DFT results

crystal, space group, case, theory, remark, result
hydrolytic Si–N scission by the acid H₃O⁺(aq) in a Si(OH)₃-NHSiH₃ cluster representing silicon nitride, -, "with 4 extra explicit water molecules and 1 M etchant, via an associative route", PBE0-D3(BJ)/SMD//B3LYP-D4, this method missed its lab check, "free energy of the pre-reaction complex with respect to the isolated reactants at 25 °C 13.5 kJ mol⁻¹; relative Gibbs energy of TS1 (Si-O formation, 25 °C, separated reactants taken as zero) 35.5 kJ mol⁻¹; Gibbs energy change from the separated reactants to the first intermediate (adduct) at 25 °C 12.7 kJ mol⁻¹; Gibbs free energy change from the separated reactants to the second intermediate, an adduct, at 25 °C 26.4 kJ mol⁻¹; relative Gibbs energy of TS3 (Si-N scission, 25 °C, separated reactants = 0) 31.5 kJ mol⁻¹; ΔG_PC relative to isolated reactants (T = 25 °C) -36.4 kJ mol⁻¹"
TiAl, P4/mmm, "L10 structure, in biaxial tension in (100), equal strains in the plane, free along its normal", r²SCAN, "run without spin, though a magnetic state lies lower at the highest stress", mean in-plane true stress σ_∥ (biaxial ε = 10%) 9.96 GPa; mean in-plane true stress σ_∥ (biaxial ε = 10.5%) 9.85 GPa; mean in-plane true stress σ_∥ (biaxial ε = 11%) 9.40 GPa; mean in-plane true stress σ_∥ (biaxial ε = 12%) 6.50 GPa